DFT results

HSE06 hybrid DFT gives interstitial Mo in monoclinic HfO2 in P21/c (in its lowest form at each charge) (remark: the spin is unsure; not checked against measurements) an algebraically smallest eigenvalue of P<sub>ij</sub>, the elastic dipole tensor, in the 0 charge state (positive if the crystal expands) of 11.6 eV, an intermediate principal elastic dipole component, charge 0 (sign convention: positive = expansive) of 16.0 eV and an elastic dipole tensor, max. principal value (q = 0, > 0 for expansion) of 24.7 eV.
r2SCAN meta-GGA gives interstitial Pt in 4H-SiC in P63mc (in the lowest form on its migration path) (remark: not checked against measurements) an algebraically smallest eigenvalue of P<sub>ij</sub>, the elastic dipole tensor, in the 0 charge state (positive if the crystal expands) of 20.5 eV, an intermediate principal elastic dipole component, charge 0 (sign convention: positive = expansive) of 29.6 eV and an elastic dipole tensor, max. principal value (q = 0, > 0 for expansion) of 44.8 eV.